Calculations on Sc₃NiIr₂Sn₃ (space group P6̄2m, no. 189) with r²SCAN yield an average QTAIM charge of Sc of 1.59 e, an average QTAIM charge of Ni of -0.81 e, an average QTAIM charge of Ir of -1.83 e and an average QTAIM charge of Sn of -0.11 e.

With r²SCAN, we obtain for Y₃NiZn₃Ge₂ (space group P6̄2m, no. 189) an average QTAIM charge of Y of 1.61 e, an average QTAIM charge of Ni of -1.03 e, an average QTAIM charge of Zn of -0.22 e and an average QTAIM charge of Ge of -1.57 e.